Calculated properties

ordered Nb0.5Ta0.5Si (Pmmm), lattice fixed to that of VTaSi2 by LDA => DOS near E_F (about ±0.2 eV) 0.443 states/eV per atom, mean magnitude of the group velocity on the Fermi surface 7.440 10⁵ m/s